First-principles data

When the surface reaction HI(a) → H(a) + I(a) over Si-terminated Mo3Si(110) precovered by I at 6.7 per nm² (surface cell area 1.35 nm²) is calculated with rev-vdW-DF2, the r(I···H) of the scissile bond in the transition structure is 2.44 angstrom, the ν‡ (magnitude of the imaginary frequency, fixed slab) is 559 cm^-1, the total net Bader charge of the adsorbed species in the TS geometry is -0.80 e and the ΔZPE‡ (forward) is -0.03 eV.

When the reaction HI* → H* + I* on Ru(0001) precovered with 1.3 dmpd per nm² (1.59 nm² cell, dmpd: 2,4-dimethylpentadienyl) is calculated with rev-vdW-DF2 (remark: the saddle is mainly another motion than the bond's breaking), the r(I···H) of the scissile bond in the transition structure is 1.77 angstrom, the ν‡ (magnitude of the imaginary frequency, fixed slab) is 514 cm^-1, the total net Bader charge of the adsorbed species in the TS geometry is 0.03 e and the ΔZPE‡ (forward) is -0.03 eV.